1. InGaZnO4 in the amorphous state, O atom (bonded to 1 In, 1 Ga and 1 Zn; 2.93 Å from the defect) at an O vacancy holding two H (charge 0; as two H on metals; the missing O was bonded to 2 Ga and 1 Zn; nearest metals Ga at 1.7 Å, Ga at 1.9 Å, Zn at 2.0 Å, Zn at 3.8 Å and In at 3.9 Å): LAK on r2SCAN geometries (remark: such values missed their lab check; a learned potential made the glass) ¹⁷O quadrupole coupling constant (C_Q) 4.82 MHz
2. amorphous In-Ga-Zn-O (In:Ga:Zn = 10:1:1), O atom (bonded to 2 In and 1 Ga; 3.22 Å from the defect) at interstitial H (charge +1; as a hydroxyl; nearest metals In at 2.5 Å, In at 2.7 Å, Zn at 2.7 Å, In at 2.9 Å and In at 3.1 Å): HSE06 on r2SCAN geometries (remark: such values missed their lab check; a learned potential made the glass) ¹⁷O quadrupole coupling constant (C_Q) 4.90 MHz
3. amorphous In-Ga-Zn oxide (In:Ga:Zn = 5:1:3), O atom (bonded to 3 In at 2.12 to 2.26 Å), defect-free, quenched sample 2: LAK on r2SCAN geometries (remark: such values missed their lab check; a learned potential made the glass) ¹⁷O quadrupole coupling constant (C_Q) 5.93 MHz
4. amorphous In-Ga-Zn-O (In:Ga:Zn = 2:1:1), O atom (bonded to 2 In and 1 Ga; 2.41 Å from the defect) at interstitial H (charge -1; as H on metal; nearest metals Ga at 1.5 Å, In at 2.3 Å, In at 2.9 Å, In at 3.1 Å and In at 3.3 Å): LAK on r2SCAN geometries (remark: such values missed their lab check; a learned potential made the glass; usually not the lowest form at this charge; includes a lasting rearrangement of the glass) ¹⁷O quadrupole coupling constant (C_Q) 5.52 MHz